Simulation summary

As measured, bulk GeO2 (rutile, P42/mnm) has an optical gap of 5.35 eV (direct-allowed transition). We ran PBE on the (001) surface of tetragonal GeO2 (4.3 Å thick layer) and found that its calculated band gap is 0.49 eV.